Computed values

1. alpha-elemental tin in Fd-3m, Ca_Sn center, site fraction 1/32: HSE06 substitution energy 1.37 eV
2. Hg3STe2 (100) in Imm2, t_film = 8.9 Å: LDA calculated smallest direct gap 0.768 eV